Calculated properties

Formula, Space group, System, Functional, Result
Cu4AuIn, C2/m, -, MACE-MPA-0 (machine-learned potential), ΔE_f -0.02 eV atom⁻¹
Sc4InGaC2, R-3m, -, HSE06, calculated bandgap 0.00 eV
FeCdGa5, Ama2, -, SevenNet-l3i5 (machine-learned potential), volume per atom 16.7 Å³ per atom
BaAl2GeO6, R-3, -, HSE06, volume per atom 13.1 Å³ per atom
wurtzite-stannite Ag2HgGeS4, -, -, r2SCAN, ΔE_f -0.30 eV atom⁻¹
Sn3Si4Ge7, R3m, "R3m chemical order, 29% hetero-pairs", GFN1-xTB (tight binding), volume per atom 25.1 Å³ per atom
Ru2PdNi3GeSi2, Amm2, Amm2 order with 67% unlike pairs, r2SCAN, volume per atom 12.4 Å³ per atom
Ca2Ir4LiSi3, P-4m2, -, r2SCAN, ΔE_f -0.87 eV atom⁻¹